Sc4MgIn3 [I4/mmm] / r2SCAN+rVV10 / cell volume per atom 22.1 A^3/atom